diamond cubic Si (Fd-3m), Ge on Si's site next to interstitial C, charge 0, Cs symmetry by DFT (r2SCAN) -> bond length C-Si (the shortest at the defect, 64-site cell, one k-point) 1.734 Å, net spin moment 0 μB
β-silicon nitride, (C_N + Vac_N) complex, net charge +2, C1 with pseudo-Cs symmetry by RPBE at r2SCAN's lattice (remark: the structure may be metastable in r2SCAN) -> bond length C-Si (the shortest at the defect) 1.689 Å